compound & space group & system & theory & result \\
\hline
CH5NS2 & Pc & at 4 GPa & DD-RSH-CAM & calculated minimum direct band gap 3.487 eV \\
ScTiZr$_{6}$ & P$\bar{6}$m2 & - & r²SCAN & calculated band gap E$_{g}$ 0.0 eV \\